MgLa2Sn9 (P4/mmm), neutral magnesium on the tin site (site 2 of 4), supercell size: 24 atoms, reference: pure elements by HSE06 hybrid DFT (remark: doubtful: it includes the strain energy of another functional's geometry) → formation energy 0.07 eV
MnGeCl4 (C2/m), neutral manganese vacancy, 36-atom host supercell by rVV10 → total magnetic moment per cell 23 μ_B, largest on-site spin moment 4.422 μ_B
YCu4As2(1 0 0) (P42/mnm), slab thickness = 11.0 Å by DFT (PBEsol) → surface formation energy 1.20 J m⁻²
Rh5CuAl4(1 1 0) (P4/mmm), slab thickness = 4.2 Å by r2SCAN meta-GGA → density of states N(E) averaged over approximately EF ± 0.2 eV 0.616 states/eV per atom